First-principles data

[DFT-HSE06] O vacancy near the amorphous ZrO2/amorphous Al2O3 interface, 0.1 Å into the amorphous Al2O3 from interface 1, at a site bonded to 1 Al + 2 Zr (remark: one site in one model; a metastable level; the glass itself may hold the carrier; a nearby site is lower; a lower state of another sort isn't counted; this method missed its lab check): trap energy E_T − E_V for the 0/-1 transition, with respect to the a-ZrO2 valence band = 4.38 eV, CTL (0/-1) depth below the a-ZrO2 CBM = 0.68 eV, trap energy E_T − E_V for the 0/-1 transition, with respect to the a-Al2O3 valence band = 4.43 eV, CTL (0/-1) depth below the a-Al2O3 CBM = 1.01 eV